Computed values

Calculations on CdBaO2 (Pnma, No. 62) with r2SCAN meta-GGA yield a shear elastic modulus of 40 GPa and an E of 105 GPa.
With r2SCAN meta-GGA, we obtain for W2In2O7 (P2_1/c, No. 14) a shear elastic modulus of 22 GPa and an E of 57 GPa.
With r2SCAN meta-GGA, we obtain for BiAlZr6Na (P4/nmm, No. 129) a shear elastic modulus of 25 GPa and an E of 66 GPa.
Calculations on palmierite-type Nb2Ba3O8 with r2SCAN meta-GGA yield a shear elastic modulus of 28 GPa and an E of 73 GPa.